Computed values

Crystal; Space group; System; Method; Remark; Result
ordered Ga0.5Al0.5P; R3m; uniaxially strained by -1.5% along [1-100]; GFN1-xTB (tight binding); -; "energy relative to the unstrained cell 1.579 meV/atom; uniaxial stress, positive in tension -1.548 GPa"
Zr3Al3C5; P63/mmc; +1% uniaxial strain along [0001]; SevenNet-l3i5 (machine-learned potential); -; volume 12 Å³ per atom
GeSb2Te4; -; sheet, +3% in-plane biaxial strain; HSE06@PBE; -; calculated smallest direct gap 0.789 eV
Sn2Ge2SeTe3; Cm; uniaxially strained by -1.5% along [001]; DFT (PBE); -; volume 29 Å³ per atom
GeSb2STe3; -; sheet, -3% uniaxial strain in its plane, at right angles to a shortest lattice vector; DFT (PBE); doubtful; ionization potential 4.8 eV
Ga2Al2SbAs3; R3m; under biaxial strain of +4.5% in the (11-20) plane; DFT (PBEsol); -; strain normal to the (11-20) plane -2.204 %
BaNCTeCl; P2_1/m; -; DFT (PBE); doubtful; hole mass (harmonic mean over directions) 1.710 m_e
InBiO4; Cmcm; -; DFT-LDA; -; "density 7.316 g/cm³; mean distance to the nearest neighbour 2.020 Å; lattice constant a 5.783 Å; lattice constant b 9.199 Å; lattice constant c 6.618 Å; mean distance from the Bi site to its 4 nearest neighbours 2.013 Å"